First-principles data

1. wurtzite aluminum nitride, point defect Cr_Al, neutral charge state, spin magnetic moment 3 μB: DFT-r2SCAN nearest-neighbor Cr–N distance 1.95 angstrom, bond-stretching force constant k between Cr and its nearest N neighbor 10.2 eV/Å², interatomic distance r(Cr–N) to the 2nd through 3rd closest N atoms 1.96 angstrom, Cr–N stretching force constant for the 2nd to 3rd nearest N atoms 8.0 eV/Å², d(Cr–N) for the 4th nearest N atom 1.98 angstrom, spring constant along the line from chromium to the 4th closest nitrogen atom 8.5 eV/Å²
2. hydroxylated m-ZrO2(-111) at a bridging OH coverage of 4.5 nm⁻², Zr atom (bonded to 3 N and 2 C, and to 2 O of the surface) of intact adsorbed ZrCp(NMe2)3, surface concentration Γ = 0.75 nm⁻²: HSE06 ΔSCF on r2SCAN+rVV10 geometries (remark: not checked against measurements; partly dissociated, with a bond stretched by over 18%; a bond of the surface opens; less sure for a transition metal in a compound) shift in Zr 3d5/2 binding energy from Zr bonded to 3 N and 5 C in gas-phase ZrCp(NMe2)3 0.33 eV
3. amorphous form of Ga2O3, O atom (bonded to 3 Ga; 2.10 Å from the defect) at interstitial H (charge -1; as a hydroxyl; nearest metals Ga at 2.4 Å, Ga at 2.5 Å, Ga at 2.8 Å, Ga at 3.0 Å and Ga at 3.0 Å): LAK on r2SCAN geometries (remark: such values missed their lab check; a learned potential made the glass; metals trap two of the electrons; includes a lasting rearrangement of the glass) C_Q(¹⁷O) 4.98 MHz
4. amorphous Ga-Zn-O with Ga:Zn = 1:1, O atom (bonded to 2 Ga and 2 Zn; 2.67 Å from the defect) at interstitial H (charge -1; as H on metal; nearest metals Zn at 1.6 Å, Zn at 1.6 Å, Ga at 2.7 Å, Ga at 3.0 Å and Ga at 3.4 Å): DFT-r2SCAN (remark: not checked against measurements; a learned potential made the glass; usually not the lowest form at this charge; includes a lasting rearrangement of the glass; without the cell's charged background, about 0.2 eV higher per unit of positive charge; with the core hole its sign may differ) initial-state contribution to the O 1s binding energy shift from the average over O atoms in the defect-free film 0.66 eV, defect-induced initial-state shift in the O 1s binding energy of the same atom 0.13 eV
5. amorphous oxide with a metal composition of In:Ga:Zn = 1:2:1, O atom (bonded to 2 In and 2 Zn; 2.79 Å from the defect) at an O vacancy holding one H (charge +1; as H on metal; the missing O was bonded to 1 In and 2 Ga; nearest metals Ga at 1.8 Å, In at 2.3 Å, Zn at 2.8 Å, Zn at 2.8 Å and Zn at 3.1 Å): LAK on r2SCAN geometries (remark: such values missed their lab check; a learned potential made the glass; the sign means little, as η is near 1) C_Q(¹⁷O) -1.88 MHz
6. zinc blende Zn0.67Mg0.33O with Al on 4.17% of the cation sites and compensating vacancies on 2.08% of the cation sites, stress-free, one quasi-random Zn29Mg16Al2O48 cell: DFT (LDA) (remark: not checked against measurements) energy referenced to the wurtzite polymorph 31.1 meV per formula unit
7. wurtzite GaN (space group P63mc), Si on Ga's site next to interstitial F, charge 0, Cs symmetry, atom: the defect's Si, with 1 F and 4 N as neighbours: DFT-r2SCAN (remark: further local modes may be missing) on-site IFC along the stiffest principal axis (rest of the lattice fixed) 26.4 eV/Å², on-site force constant along the intermediate principal axis (all other atoms fixed) 25.3 eV/Å², on-site force constant along the softest direction (all other atoms fixed) 24.5 eV/Å²
8. hydroxylated α-cristobalite SiO2(101) (single silanols, 4.9 OH/nm²), band of the O-H stretch of weakly hydrogen-bonded OH bonded to Si (the higher in wavenumber of 2 such; one mode per cell) at the reacting site before the step O-HfI3* + H2O → O-HfI2(OH)* + HI (earlier: HfI4 binds at O-H and loses I as HI), simulation cell of 1.6 nm²: rev-vdW-DF2 (remark: not checked against measurements) per-cell infrared absorption intensity for light polarized normal to the surface 1.9 km/mol